diffusion Monte Carlo on cohesion (with LDA's fixed nodes) predicts that Sc₂OSe₂ in Pnma has a DMC cohesive energy of 5.61 eV per atom.
diffusion Monte Carlo on cohesion (with LDA's fixed nodes) predicts that P2O5 in Fdd2 has a DMC cohesive energy of 5.11 eV per atom. Experiment gives P2O5 (hexagonal, R3c) a cohesive energy of 4.9512 eV per atom (0 K).
diffusion Monte Carlo on cohesion (with LDA's fixed nodes) gives Li₄BaAs₂ (lithium barium arsenide) in R-3m a DMC cohesive energy of 3.03 eV per atom.
diffusion Monte Carlo on cohesion (with LDA's fixed nodes) gives NaLiB₂N₂H₁₀ in P-1 a DMC cohesive energy of 3.46 eV per atom.
diffusion Monte Carlo on cohesion (with LDA's fixed nodes) predicts that ilmenite-type LiAsO₃ has a DMC cohesive energy of 4.38 eV per atom.
diffusion Monte Carlo on cohesion (with LDA's fixed nodes) gives NaAlP (sodium aluminum phosphide) in C2/m a DMC cohesive energy of 3.24 eV per atom.
diffusion Monte Carlo on cohesion (with LDA's fixed nodes) predicts that Ca2Mg2As2O in I4/mmm has a DMC cohesive energy of 3.87 eV per atom.
diffusion Monte Carlo on cohesion (with LDA's fixed nodes) predicts that SbSBr in Pnma has a DMC cohesive energy of 2.778 eV per atom.
diffusion Monte Carlo on cohesion (with LDA's fixed nodes) gives Sc₂(SeO₃)₃ in P6₃/m a DMC cohesive energy of 4.82 eV per atom.
diffusion Monte Carlo on cohesion (with LDA's fixed nodes) predicts that Sc2OS2 in C2/m has a DMC cohesive energy of 5.92 eV per atom.
diffusion Monte Carlo on cohesion (with LDA's fixed nodes) predicts that Ba₄B₂ON₄ in Cmce has a DMC cohesive energy of 5.27 eV per atom.
diffusion Monte Carlo on cohesion (with LDA's fixed nodes) predicts that ScI₂Cl in C2/m has a DMC cohesive energy of 3.73 eV per atom.